GeSi<sub>3</sub>O<sub>8</sub> [P312, trigonal], P312 ordering, 38% unlike pairs; rigid-ion Morse (force field); energy relative to the P3 order: -0.863 meV/atom
ZrTiSi2O8 [P321], P321 order with 0% unlike pairs; TPSS (remark: doubtful: it includes the strain energy of another functional's geometry); energy relative to the P3 order: 4.547 meV/atom